- 4H-SiC [P63mc], Be on Si's site, 4H polytype, charge -1, spin 1/2, on the hexagonal site of Si, about Cs symmetry, nucleus: C with 4 Si at 1.88 to 1.90 Å, 2.95 Å from the atom with the most spin: HSE smallest-magnitude principal value of the ¹³C hyperfine tensor 7.08 MHz, ¹³C hyperfine principal value A_2 (intermediate in magnitude) 7.36 MHz, ¹³C hyperfine tensor eigenvalue with the largest absolute value 20.1 MHz, core-polarization correction to the ¹³C Fermi-contact hyperfine coupling -4.47 MHz
- diamond (C), indium on a lattice site, charge +1, spin 1, about C3v symmetry, nucleus: C with 3 C at 1.48 to 1.50 Å and 1 In at 1.93 Å, with the most spin, mean of 3 alike: HSE smallest-magnitude principal value of the ¹³C hyperfine tensor 0.07 MHz, ¹³C hyperfine principal value A_2 (intermediate in magnitude) 1.57 MHz, ¹³C hyperfine tensor eigenvalue with the largest absolute value 64.0 MHz, core-polarization correction to the ¹³C Fermi-contact hyperfine coupling -25.7 MHz
- sapphire (Al2O3), oxygen-site carbon next to oxygen-site carbon, charge -1, spin 1/2, about C1 symmetry, nucleus: C with 1 C at 1.59 Å and 3 Al at 1.94 to 1.99 Å, part of the defect and with the most spin: HSE smallest-magnitude principal value of the ¹³C hyperfine tensor 0.78 MHz, ¹³C hyperfine principal value A_2 (intermediate in magnitude) 1.38 MHz, ¹³C hyperfine tensor eigenvalue with the largest absolute value 150 MHz, core-polarization correction to the ¹³C Fermi-contact hyperfine coupling -55.4 MHz
- cubic GaAs, gallium-on-arsenic antisite defect next to arsenic-site carbon, charge 0, spin 1/2, about Cs symmetry, nucleus: C with 4 Ga at 1.98 to 2.07 Å, part of the defect, 4.34 Å from the atom with the most spin: HSE (remark: probably depends on the cell's size) smallest-magnitude principal value of the ¹³C hyperfine tensor -0.65 MHz, ¹³C hyperfine principal value A_2 (intermediate in magnitude) -1.01 MHz, ¹³C hyperfine tensor eigenvalue with the largest absolute value -1.29 MHz, core-polarization correction to the ¹³C Fermi-contact hyperfine coupling 0.15 MHz
- β-Si3N4, silicon-on-nitrogen antisite defect next to nitrogen-site carbon, charge -1, spin 1/2, on the N site with 3 Si at a mean 1.73 Å and the N site with 3 Si at a mean 1.73 Å, about C1 symmetry, nucleus: C with 4 Si at 1.82 to 1.95 Å, part of the defect, 3.37 Å from the atom with the most spin: HSE (remark: this charge is never the stable one) smallest-magnitude principal value of the ¹³C hyperfine tensor 72.4 MHz, ¹³C hyperfine principal value A_2 (intermediate in magnitude) 73.5 MHz, ¹³C hyperfine tensor eigenvalue with the largest absolute value 91.4 MHz, core-polarization correction to the ¹³C Fermi-contact hyperfine coupling -4.96 MHz